## Hf2PON in P3m1
DFT-r2SCAN results
ΔE_f: -2.2 eV/atom

## Cs-Ba-Au compound CsBa2Au3 in Cmcm
DFT-PBE results
ΔE_f: -0.6 eV/atom

## ordered BaW0.5Mo1.5P2 in P4_2/mcm
DFT-PBE results
ΔE_f: -0.6 eV/atom

## Cs3GaF6 in C2/m
DFT-r2SCAN results
ΔE_f: -3.0 eV/atom

## barium silver sulfide (BaAg2S2) in I4_1/amd
DFT-r2SCAN results
ΔE_f: -1.1 eV/atom

## CsLa3SbTe in I4/mmm
DFT-PBE results
ΔE_f: -0.9 eV/atom

## sodium tin chloride (Na2SnCl6) in P-31m
r²SCAN+rVV10 results
ΔE_f: -1.6 eV/atom

## NiSi3As in P-3m1
DFT-r2SCAN results
ΔE_f: -0.2 eV/atom

## LiOsP in P4/nmm
r²SCAN+rVV10 results
ΔE_f: -0.5 eV/atom

## mercury uranium chloride (Hg3UCl12) in P-31m
HSE06+D3 results
ΔE_f: -1.1 eV/atom

## NiCuSi in P63/mmc
DFT-r2SCAN results
ΔE_f: -0.3 eV/atom

## Y-Pt compound YPt in Pm-3m
DFT-r2SCAN results
ΔE_f: -1.3 eV/atom
experimental value: YPt (phase not stated): formation enthalpy = -208 kJ/mol (298 K, high temperature calorimetry)